Simulation summary

r²SCAN gives Tm5NiPb3 [P63/mcm] a mean interband ε″ (800–2500 nm) of 30.

r²SCAN gives La3Mg2Ag4 [C2/m] a lightness (L*) of 84, an a* of -2, a CIELAB b* (+ yellow, − blue) of 10 and a chroma C* of 10.

r²SCAN gives Ca3Pt9B2As [#164] a N_3d(EF) of Ca in states/(eV·Ca atom) of 0.15, a N_5d(EF) of Pt in states/(eV·Pt atom) of 0.19, a N_2p(EF) of B in states/(eV·B atom) of 0.20, a N_4s(EF) of As in states/(eV·As atom) of 0.016 and a N_4p(EF) of As in states/(eV·As atom) of 0.29.

r²SCAN predicts that Zr2VSi2 [#127] has a log-log slope of magnetic moment versus volume of 3.07 and a bulk modulus of 143 GPa.

HSE gives RbO2 [#71] a calculated energy band gap of 1.99 eV.

r²SCAN predicts that YAgInSn [#47] has a N_4d(EF) of Y in states/(eV·Y atom) of 0.51, a N_4d(EF) of Ag in states/(eV·Ag atom) of 0.047, a N_5s(EF) of In in states/(eV·In atom) of 0.058, a N_5p(EF) of In in states/(eV·In atom) of 0.28, a N_5s(EF) of Sn in states/(eV·Sn atom) of 0.032 and a N_5p(EF) of Sn in states/(eV·Sn atom) of 0.20.

HSE predicts that Na2CaPbF8 [#47] has a calculated min. direct gap of 3.11 eV, a calculated E_gap with SO coupling of 3.14 eV and a calculated direct band gap with SOC of 3.14 eV.

r2SCAN+rVV10 predicts that Ca2IrGa [#160] has a resistivity–mean free path product along the worst axis of 18.0 ×10⁻¹⁶ Ω m².

r²SCAN gives Pa3Ru2RhGa3 [#189] a total DOS at the Fermi energy calculated with SOC of 0.70 per eV per atom.

r²SCAN predicts that Ag3Zn4Ga2 [#156] has a nearest-neighbour bond length d(Zn–Ga) of 2.48 Å, a nearest-neighbour spacing d(Zn–Zn) of 2.65 Å, a nearest-neighbour bond length d(Ag–Zn) of 2.73 Å and a nearest-neighbour bond length d(Ag–Ga) of 2.81 Å.

r²SCAN gives Sr4Pd2Ga3 [#12] an elastic modulus c11 of 48.6 GPa, an elastic modulus c12 of 31.8 GPa, an elastic modulus c13 of 24.3 GPa, an elastic modulus c22 of 70.7 GPa, an elastic modulus c23 of 25.4 GPa and an elastic modulus c33 of 55.0 GPa.

r²SCAN predicts that PdAgAu6 [#123] has a mean Bader basin volume V_Bader of Pd of 15.5 Å^3, a mean Bader basin volume V_Bader of Ag of 15.0 Å^3 and a mean Bader basin volume V_Bader of Au of 17.8 Å^3.